HSE06 run on Mo_Hf in free-standing monolayer 1T-HfSe₂ (remark: a shallow level, mostly set by the cell's size; depends on the cell's size; such values missed their lab check) finished: transition level above valence band (0/-1) = 0.21 eV, transition level below conduction band (0/-1) = 1.16 eV, transition level relative to the vacuum level (0/-1) = -5.93 eV
r2SCAN with HSE06 band edges + a polaron self-interaction correction run on HfZrO4 (Cmmm), Mg on Zr's site (remark: the host's gap may be too narrow; the carriers probably lie mostly on the host's atoms) finished: transition level above valence band (-1/-2) = 0.92 eV, transition level below conduction band (-1/-2) = 4.38 eV